First-principles data

diamond (C), Na_C center, spin-3/2 center with charge 0 and near-Td symmetry | HSE06 (remark: such values missed their lab check; not corrected for spin contamination; values under 150 MHz may be the supercell's) | zero-field splitting D (spin-spin part only): 0.00 MHz | size of the zero-field splitting E (spin-spin part only): 0.00 MHz
4H-SiC, Mg_Si-Mg_Si pair, 4H host, one h and one k site of the Si sublattice, +1 charge state, spin-5/2, near-Cs symmetry | r2SCAN on HSE06 geometries (remark: such values missed their lab check; not corrected for spin contamination; values under 150 MHz may be the supercell's) | zero-field splitting D (spin-spin part only): -226 MHz | size of the zero-field splitting E (spin-spin part only): 53 MHz